First-principles data

1. MgY2Sn9 (P4/mmm), Lu substituting for Y, 1 in 4: SevenNet-l3i5 (machine-learned potential) ΔE$_{sub}$ 0.41 eV
2. CdGe$_{2}$O$_{5}$ (P-1), gold-on-cadmium substitution, substitution level 1/4: r²SCAN ΔE$_{sub}$ 4.06 eV
3. Mg$_{3}$ZnSe$_{4}$ (P-43m), tellurium-on-selenium substitution, substitution level 1/16: PBEsol ΔE$_{sub}$ 0.83 eV
4. MgFeRh4Al2 (P4/mmm), Ga substituting for Al (site 1 of 2), 1 in 8: MACE-MPA-0 (machine-learned potential) ΔE$_{sub}$ 0.67 eV